Simulation summary

| Formula | Symmetry | Case | Method | Remark | Substitution energy [eV] |
|---|---|---|---|---|---|
| ε-W2C | - | point defect N_C (site 2 of 2), sublattice concentration 1/9 | PET-OMAD-S (machine-learned potential) | - | -0.40 |
| tetragonal TaTiCN | P4/mmm | point defect Sb_Ti, sublattice concentration 1/8 | PBE | doubtful | 7.04 |